## bare RuAl(110), surface Ru atom (bonded to 6 Al and 4 Ru, and to Cl of the adsorbate; 0.1 Å above the adsorbate-free surface's top heavy atom; one of 4 alike) beside intact adsorbed Si2Cl6, coverage 1.00 per nm²
r²SCAN+rVV10 results
remark: at best metastable, as a reacted form is lower
distance from Ru to its nearest bonded Al neighbour: 2.57 Å
largest bond length d(Ru–Al): 2.63 Å
Ru-Ru bond length (min): 2.97 Å
largest bond length d(Ru–Ru): 3.04 Å
Ru(surface)-Cl(adsorbate) bond distance: 2.56 Å